{"compound": "bare β-Si3N4(0001)", "system": "surface N atom (bonded to 2 Si, and to Zr of the adsorbate; 0.2 Å below the adsorbate-free surface's top heavy atom; one of 3 alike) beside intact adsorbed Zr(NMe2)4, coverage 0.67 per nm²", "method": "HSE06 ΔSCF on r2SCAN+rVV10 geometries", "remark": "its lab check passed, but had no case like this; the surface is metastable, as it has a lower form; partly dissociated, with a bond stretched by over 18%", "EB(N 1s) (adsorbate-free surface E_vac = 0, calibrated to one experimental line) [eV]": 401.98, "N 1s relative binding energy (substrate line set to zero) [eV]": -0.68}